Crystal, System, Functional, Remark, "Surface reaction energy ΔE, each adsorbate in its own cell [eV]"
reaction RhCp(CO)2* + H* → Rh(CO)2* + CpH* on Rh(100), -, r2SCAN+rVV10//rev-vdW-DF2, "this method puts whole depositions too far uphill; an adsorbate's ring lies on the surface, and has nearly left its metal", -0.03
step N2H4* → NH2NH* + H* on hfac-precovered Ir(211) (1.6 hfac/nm²), "1.82 nm² cell, hfac: hexafluoroacetylacetonate", optB88-vdW//rev-vdW-DF2, not checked against measurements, 0.04